First-principles data

Within r2SCAN, the (100) surface of Ti2V2CN (space group C2/m) (10.2 Å film) is found to have an electron work function of 3.72 eV. Substitutional Ag on the Ni site in orthorhombic RuCoNi₂Si₈ (space group No. 65) (substituted fraction x = 1/4) was studied in PBE, where its lattice constant a equals 7.908 angstrom, its lattice parameter b equals 10.97 angstrom, its unit-cell parameter c equals 3.928 angstrom, its average distance from the dopant site to its 8 nearest neighbors equals 2.545 angstrom and its ΔV_atom/V_atom equals 4.032 %. the c-boron nitride(110) surface (slab thickness = 6.4 Å) was studied in revTPSS (remark: doubtful: it includes the strain energy of another functional's geometry), where its specific surface energy equals 2.92 J/m². A sheet of GeSb2S2Te2 (space group R3m) (1 layer) was studied in rev-vdW-DF2, where its formation energy per atom equals -0.12 eV/atom. Within SevenNet-l3i5 (machine-learned potential), orthorhombic Be₂ZnCdSe₃Te (space group No. 25) is found to have a transverse acoustic velocity vT in polycrystalline form of 2.166 km s⁻¹ and a Debye characteristic temperature from elastic data of 252.8 K. Within MACE-MPA-0 (machine-learned potential), orthorhombic Sr₃CaAs₂H₂ (space group No. 69) is found to have a bulk modulus B0 of 39 GPa. A (112̄0)-cut slab of HgIn (thickness ≈ 7 Å, Ag substituted for the outermost Hg) was studied in PBE, where its electron work function equals 3.97 eV. clinopyroxene magnesium metagermanate was studied in r2SCAN (remark: doubtful: it includes the strain energy of another functional's geometry), where its formation energy per atom equals -2.37 eV/atom. Experimentally, MgGeO3 (phase not stated) has a formation enthalpy of -1208.3 kJ/mol (298 K).